An O atom (bonded to 3 Ga at 1.78 to 1.94 Å) in In-Ga-O in the amorphous phase (In:Ga at. ratio 1:2) (defect-free, quenched sample 3) was studied in r²SCAN (remark: such values missed their lab check; a learned potential made the glass), where its quadrupole coupling C_Q of ¹⁷O equals 5.05 MHz and its field-gradient asymmetry η equals 0.74.
Within LAK on r²SCAN geometries, an O atom (bonded to 1 In, 1 Ga and 2 Zn; 3.11 Å from the defect) at an O vacancy (charge +2; the missing O was bonded to 1 In, 1 Ga and 1 Zn; nearest metals In at 2.1 Å, Ga at 2.4 Å, Zn at 2.7 Å, Ga at 3.6 Å and Ga at 3.7 Å) in amorphous InGaZnO4 generated with a cooling rate of 3 K/ps (remark: such values missed their lab check; a learned potential made the glass; includes a lasting rearrangement of the glass) is found to have a quadrupole coupling C_Q of ¹⁷O of -2.40 MHz.
An O atom (bonded to 2 In and 1 Ga; 3.31 Å from the defect) at an O vacancy with one H 3.7 Å away (charge -1; as H on metal; the missing O was bonded to 4 In; the metals nearest to the vacant site are Ga at 1.7 Å, In at 1.7 Å, In at 1.8 Å, In at 3.2 Å and Zn at 3.6 Å) in amorphous In-Ga-Zn oxide (In:Ga:Zn = 4:1:1) was studied in LAK on r²SCAN geometries (remark: such values missed their lab check; a learned potential made the glass; it may ionize in a larger cell; metals trap two of the electrons, and in HSE06 such forms are almost never as stable as charge +1), where its quadrupole coupling C_Q of ¹⁷O equals 3.81 MHz.
Within HSE06 on r²SCAN geometries, an O atom (bonded to 2 Ga and 1 Zn; 3.53 Å from the defect) at an O vacancy (charge 0; the missing O was bonded to 1 In, 2 Ga and 1 Zn; nearest metals In at 1.6 Å, Ga at 2.0 Å, Zn at 2.1 Å, Ga at 2.2 Å and Zn at 3.6 Å) in amorphous In-Ga-Zn oxide (In:Ga:Zn = 1:3:2) (remark: such values missed their lab check; a learned potential made the glass) is found to have a quadrupole coupling C_Q of ¹⁷O of 5.92 MHz.
An O atom (bonded to 3 Ga; 3.12 Å from the defect) at an O vacancy holding two H (charge 0; as two H on metals; the missing O was bonded to 2 Ga and 2 Zn; nearest metals Ga at 2.2 Å, Ga at 2.4 Å, Zn at 2.5 Å, Zn at 2.6 Å and Ga at 3.6 Å) in Ga-Zn-O in the amorphous phase (Ga:Zn at. ratio 2:1) was studied in HSE06 on r²SCAN geometries (remark: such values missed their lab check; a learned potential made the glass), where its quadrupole coupling C_Q of ¹⁷O equals 6.46 MHz.
An O atom (bonded to 3 In and 1 Zn; 3.37 Å from the defect) at interstitial H (charge -1; as a hydroxyl; nearest metals Ga at 2.4 Å, In at 2.8 Å, Zn at 2.9 Å, Zn at 3.0 Å and Ga at 3.6 Å) in amorphous InGaZnO_x (In/Ga/Zn molar ratio 3/2/1) was studied in HSE06 on r²SCAN geometries (remark: such values missed their lab check; a learned potential made the glass; it may ionize in a larger cell; metals trap two of the electrons, and in HSE06 such forms are almost never as stable as charge +1; includes a lasting rearrangement of the glass), where its quadrupole coupling C_Q of ¹⁷O equals -2.70 MHz.
Within LAK on r²SCAN geometries, an O atom (bonded to 3 In and 1 Ga; 2.72 Å from the defect) at an O vacancy (charge 0; the missing O was bonded to 2 In and 2 Ga; nearest metals Ga at 1.6 Å, In at 2.0 Å, In at 2.2 Å, Ga at 2.2 Å and Zn at 3.5 Å) in amorphous In-Ga-Zn oxide (In:Ga:Zn = 2:3:1) (remark: such values missed their lab check; a learned potential made the glass) is found to have a quadrupole coupling C_Q of ¹⁷O of 0.52 MHz.
An O atom (bonded to 1 In, 1 Ga and 2 Zn; to 1 Ga and 2 Zn without the defect; 3.08 Å from the defect) at an O vacancy (charge 0; the missing O was bonded to 1 Ga and 2 Zn; nearest metals Ga at 1.4 Å, Zn at 1.5 Å, Zn at 2.1 Å, Zn at 3.1 Å and In at 3.5 Å) in amorphous In-Ga-Zn oxide (In:Ga:Zn = 2:1:3) was studied in r²SCAN (remark: such values missed their lab check; a learned potential made the glass), where its quadrupole coupling C_Q of ¹⁷O equals 3.52 MHz and its field-gradient asymmetry η equals 0.37.
An O atom (bonded to 1 In and 2 Ga at 1.81 to 2.10 Å) in In-Ga-O in the amorphous phase (In:Ga at. ratio 1:1) (defect-free, quenched sample 6) was studied in r²SCAN (remark: such values missed their lab check; a learned potential made the glass), where its quadrupole coupling C_Q of ¹⁷O equals 5.15 MHz and its field-gradient asymmetry η equals 0.32.
Within HSE06 on r²SCAN geometries, an O atom (bonded to 2 In, 1 Ga and 1 Zn; to 1 In, 1 Ga and 1 Zn without the defect; 3.07 Å from the defect) at an O vacancy (charge +2; the missing O was bonded to 2 In and 2 Zn; nearest metals Zn at 1.8 Å, Zn at 2.0 Å, In at 2.4 Å, In at 2.4 Å and Ga at 3.1 Å) in amorphous In-Ga-Zn oxide (In:Ga:Zn = 5:1:3) (remark: such values missed their lab check; a learned potential made the glass; includes a lasting rearrangement of the glass) is found to have a quadrupole coupling C_Q of ¹⁷O of 3.47 MHz.
Within r²SCAN, an O atom (bonded to 4 In; 3.90 Å from the defect) at an O vacancy (charge 0; the missing O was bonded to 3 In; nearest metals In at 1.7 Å, In at 1.8 Å, In at 2.1 Å, In at 3.5 Å and In at 3.8 Å) in In-Zn-O in the amorphous phase (In:Zn at. ratio 5:1) (remark: such values missed their lab check; a learned potential made the glass; it may ionize in a larger cell; the sign means little, as η is near 1) is found to have a quadrupole coupling C_Q of ¹⁷O of -2.18 MHz and a field-gradient asymmetry η of 0.91.
Within LAK on r²SCAN geometries, an O atom (bonded to 3 Ga; 3.42 Å from the defect) at interstitial H (charge -1; as H on metal; nearest metals Ga at 1.6 Å, Ga at 1.6 Å, Ga at 2.5 Å, Ga at 3.1 Å and Ga at 3.3 Å) in amorphous InGaZnO_x (In/Ga/Zn molar ratio 1/4/1) (remark: such values missed their lab check; a learned potential made the glass; usually not the lowest form at this charge; includes a lasting rearrangement of the glass) is found to have a quadrupole coupling C_Q of ¹⁷O of 3.32 MHz.